| compound | symmetry | functional | alloy formation enthalpy from the I4/mmm parent compounds EuRu$_2$Si$_2$ and EuCo$_2$Si$_2$ [meV atom⁻¹] | Poisson's ratio (Hill) | longitudinal wave speed c$_L$ in a polycrystal [km/s] | polycrystalline transverse sound velocity [km/s] | θ$_D$^el [K] |
|---|---|---|---|---|---|---|---|
| Ru$_3$CoEu$_2$Si$_4$ | C222 | r2SCAN meta-GGA | 6.526 | 0.219 | 5.316 | 3.189 | 409.4 |